First-principles data

We ran r²SCAN+rVV10 on a free-standing (110) film of 4 cation layers cut from polar orthorhombic (Pca21) ZrO2 (polar axis c, bare) (remark: not checked against measurements) and found that its mean bond length of O bound to 2 cations (at the surface) is 2.00 Å, its mean Bader charge of O bound to 2 cations (at the surface) is -1.25 e, its mean bond length of O bound to 3 cations (at the surface) is 2.11 Å and its mean Bader charge of O bound to 3 cations (at the surface) is -1.32 e.

When a free-standing (111) film of 5 cation layers cut from monoclinic (P21/c) Hf0.5Zr0.5O2 (Hf and Zr in alternate planes, in-plane lattice relaxed, with areas as cut, bare) is calculated with r²SCAN+rVV10 (remark: not checked against measurements), the mean bond length of O bound to 2 cations (at the surface) is 1.99 Å, the mean Bader charge of O bound to 2 cations (at the surface) is -1.25 e, the mean bond length of O bound to 3 cations (at the surface) is 2.14 Å, the mean Bader charge of O bound to 3 cations (at the surface) is -1.33 e, the mean bond length of O bound to 4 cations (at the surface) is 2.20 Å and the mean Bader charge of O bound to 4 cations (at the surface) is -1.35 e.

We ran r²SCAN+rVV10 on a free-standing (001) film of 3 cation layers cut from monoclinic (P21/c) HfO2 (bare) (remark: not checked against measurements; it may have no barrier to the lower form; only metastable) and found that its mean bond length of O bound to 2 cations (at the face with the lower vacuum level) is 1.98 Å, its mean Bader charge of O bound to 2 cations (at the face with the lower vacuum level) is -1.23 e, its mean bond length of O bound to 3 cations (at the face with the lower vacuum level) is 2.13 Å, its mean Bader charge of O bound to 3 cations (at the face with the lower vacuum level) is -1.34 e, its mean bond length of O bound to 4 cations (at the face with the lower vacuum level) is 2.22 Å and its mean Bader charge of O bound to 4 cations (at the face with the lower vacuum level) is -1.36 e.